PbReF6 [R-3m, No. 166] by PBEsol → elastic constant C44 16.26 GPa, maximum spin magnetic moment on a single atom 1.679 Bohr magnetons, Poisson's ratio (Voigt–Reuss–Hill average) 0.424, polycrystalline longitudinal sound velocity 3.196 km s⁻¹, shear sound speed (polycrystalline) 1.162 km s⁻¹, θD from the mean sound velocity 163.9 K
HfTi2PdNi3P4 [Pm, No. 6], (001) in-plane biaxial strain of -2% by PBEsol → mean atomic volume 14 Å^3/atom